Simulation summary

As measured, ZrS (NaCl type, Fm-3m) has a band gap of 0 eV (a metal, no gap).
Task: estimate the HSE06 hybrid DFT result for ZrS (zirconium monosulfide) (P4/nmm).
Answer: calculated bandgap energy 0.0 eV